Simulation summary

CrB, (100) film, about 9 Å thick, with Mo for the outermost Cr by DFT-r2SCAN => density of states within about 0.2 eV of the Fermi energy 0.619 states/eV per atom
WCr5 in C2/m, (100) surface, 8.6 Å film by DFT-HSE06 => density of states within about 0.2 eV of the Fermi energy 0.557 states/eV per atom
CeCu2Si2 in I4/mmm, tetragonal by HISS (remark: doubtful: the average over energy may be far from the value at the Fermi level itself, and can even change the other way) => density of states within about 0.2 eV of the Fermi energy 0.617 states/eV per atom
YRhAl4Ge2(11-20) in R-3m, rhombohedral, 10.2 Å film by TASK (remark: doubtful) => density of states within about 0.2 eV of the Fermi energy 0.280 states/eV per atom
Ti4AlC2S(11-20) in P-6m2, hexagonal, 6.2 Å film by HISS => density of states within about 0.2 eV of the Fermi energy 0.294 states/eV per atom
Ag6Cu in R-3, rhombohedral by DFT-PBEsol => density of states within about 0.2 eV of the Fermi energy 0.265 states/eV per atom
YFe4Ge2(100) in P42/mnm, tetragonal, 10.7 Å film by DFT-HSE06 => density of states within about 0.2 eV of the Fermi energy 0.418 states/eV per atom, spin polarization around the Fermi energy -17.55 %, largest single-site spin moment (m_max) 3.099 μB
Nb3MoAl2C2 in P3m1, (11-20) surface, 7.7 Å film by DFT-r2SCAN => density of states within about 0.2 eV of the Fermi energy 0.515 states/eV per atom
Ni2AgIn(10-10) in P-3m1, trigonal, 5.8 Å film by r2SCAN+rVV10 => density of states within about 0.2 eV of the Fermi energy 0.957 states/eV per atom
MnGaB(110) in Cmmm, orthorhombic, 11.1 Å film by DFT-HSE06 => density of states within about 0.2 eV of the Fermi energy 0.263 states/eV per atom, spin polarization around the Fermi energy -19.76 %, largest single-site spin moment (m_max) 3.292 μB
Cu8P in I4/mmm by SCAN+rVV10 => density of states within about 0.2 eV of the Fermi energy 0.306 states/eV per atom
Ru3CoNi2 in Cm, (010) surface, 5.2 Å film by DFT-r2SCAN => density of states within about 0.2 eV of the Fermi energy 1.198 states/eV per atom, spin polarization around the Fermi energy -11.89 %, largest single-site spin moment (m_max) 1.978 μB
AuSn3Sb in P21/c, (001) surface, 17.8 Å film by DFT-PBEsol (remark: doubtful) => density of states within about 0.2 eV of the Fermi energy 0.490 states/eV per atom
Zr3CoSi2(100) in Pnma, orthorhombic, 10.5 Å film by DFT-HSE06 => density of states within about 0.2 eV of the Fermi energy 0.439 states/eV per atom
AgSn4(101) in P4/nbm, tetragonal, 8.8 Å film by DFT-HSE06 (remark: doubtful) => density of states within about 0.2 eV of the Fermi energy 0.304 states/eV per atom
PdAg3(100) in Pmmn, orthorhombic, 11.6 Å film by TASK => density of states within about 0.2 eV of the Fermi energy 0.237 states/eV per atom
Hf3Se2 in I4/mmm, tetragonal, sheet, 2 layers by r2SCAN+rVV10 => density of states within about 0.2 eV of the Fermi energy 0.282 states/eV per atom
MnNiSTe in R3m, sheet, 1 layer by rVV10 => density of states within about 0.2 eV of the Fermi energy 0.557 states/eV per atom, spin polarization around the Fermi energy 55.35 %, largest single-site spin moment (m_max) 3.506 μB
Zr8Au in I4/mmm, tetragonal by EV93 => density of states within about 0.2 eV of the Fermi energy 1.331 states/eV per atom
Ag9Cu in P4/mmm, tetragonal by DFT-HSE06 => density of states within about 0.2 eV of the Fermi energy 0.237 states/eV per atom
YTi2Ga2 in I4/mmm, tetragonal by DFT-r2SCAN => density of states within about 0.2 eV of the Fermi energy 0.685 states/eV per atom, spin polarization around the Fermi energy 13.87 %, largest single-site spin moment (m_max) 0.920 μB
CaNi2Cu4 in I4/mmm by DFT (LDA) => density of states within about 0.2 eV of the Fermi energy 0.556 states/eV per atom
L21 TiPd2In(110), 11.2 Å film by r2SCAN+rVV10+SOC => density of states within about 0.2 eV of the Fermi energy 0.766 states/eV per atom
Ge2SnTe4(110) in C2/m, monoclinic, 7.7 Å film by r2SCAN+SOC => density of states within about 0.2 eV of the Fermi energy 0.283 states/eV per atom
Zr3RhNi2Ga3(10-10) in P-62m, hexagonal, 12.0 Å film by DFT-HSE06 => density of states within about 0.2 eV of the Fermi energy 0.537 states/eV per atom
CsCl-type CaHg(110), 13.1 Å film by DFT-r2SCAN => density of states within about 0.2 eV of the Fermi energy 0.549 states/eV per atom
Ti2Co7, (001) film, about 12 Å thick by vdW-DF-C09 => density of states within about 0.2 eV of the Fermi energy 1.340 states/eV per atom, spin polarization around the Fermi energy -44.26 %, largest single-site spin moment (m_max) 1.473 μB
PdNi4 in I4/mmm, (101) surface, 10.1 Å film by DFT-PBEsol => density of states within about 0.2 eV of the Fermi energy 1.705 states/eV per atom, spin polarization around the Fermi energy -77.32 %, largest single-site spin moment (m_max) 0.823 μB
KRh2P2(100) in I4/mmm, tetragonal, 7.8 Å film by DFT (LDA) => density of states within about 0.2 eV of the Fermi energy 0.695 states/eV per atom
Pd5Sn in C2/m, monoclinic by DFT-PBEsol => density of states within about 0.2 eV of the Fermi energy 0.730 states/eV per atom
V8Au(100) in I4/mmm, tetragonal, 13.3 Å film by DFT-r2SCAN (remark: doubtful: a missing or small moment may come from starting with too little spin, or none) => density of states within about 0.2 eV of the Fermi energy 1.196 states/eV per atom
Co3Sn4(0001) in R-3m, rhombohedral, 8.8 Å film by DFT (LDA) => density of states within about 0.2 eV of the Fermi energy 0.767 states/eV per atom